Computed values

one Si atom on a free-standing hexagonal BN monolayer with two adjacent atoms missing by HSE06-D3(BJ) on r²SCAN+rVV10 geometries (remark: r2SCAN+rVV10 missed the one such barrier measured; only between two bound sites, not for getting free; leaving the opening costs more; partly strain, at r2SCAN+rVV10's lattice constant) -> activation energy for passage through the sheet from the lowest-energy site 0.83 eV
freestanding (210)-oriented antipolar Pbca ZrO₂ thin film with a thickness of 12 cation layers, Miller indices referred to a 10.1 × 5.3 × 5.1 Å cell, clean surface by r²SCAN+rVV10 (remark: not checked against measurements) -> mean Bader charge of the cations in cation layer 1, counted inward from the surface and averaged over the two faces 2.59 e, mean Bader charge of the cations in cation layer 2, counted inward from the surface and averaged over the two faces 2.66 e, mean Bader charge of the cations in cation layer 3, counted inward from the surface and averaged over the two faces 2.68 e, mean Bader charge of the cations in cation layer 4, counted inward from the surface and averaged over the two faces 2.68 e, mean Bader charge of the cations in cation layer 5, counted inward from the surface and averaged over the two faces 2.68 e, mean Bader charge of the cations in cation layer 6, counted inward from the surface and averaged over the two faces 2.68 e